{"formula": "IrAl", "sg": "Pm-3m", "case": "random substitution of aluminum by magnesium, c = 6.1/100 per lattice site, or 12% relative to Al sites only", "xc": "PBEsol", "typical distance from Mg to the nearest Mg [Å]": 3.39, "typical distance from Mg to the nearest Al [Å]": 2.97, "typical distance from Mg to the nearest Ir [Å]": 2.61, "typical distance from Al to the nearest Al [Å]": 2.99, "typical distance from Al to the nearest Ir [Å]": 2.56, "typical distance from Ir to the nearest Ir [Å]": 2.96}